reaction intermediate of MoO2F2 + Al(CH3)2Cl → MoO2ClF + Al(CH3)2F (ligand exchange, gas phase), 2S+1 = 1, both reactant-side and product-side bonds present by PW6B95-D3(BJ)//ωB97X-D3(BJ) (remark: not checked against measurements) -> enthalpy minus the summed enthalpies of the isolated reactants, all at 298 K -100.3 kJ mol⁻¹
gaseous Mo(OMe)4, name: tetramethoxomolybdenum by r2SCAN-D4//ωB97X-D3(BJ) (remark: not checked against measurements; a ground state's spin is unsure) -> ionisation energy (vertical) 6.11 eV, adiabatic ionization energy 5.83 eV, EA_adiab 0.78 eV, vertical detachment energy of the anion 1.84 eV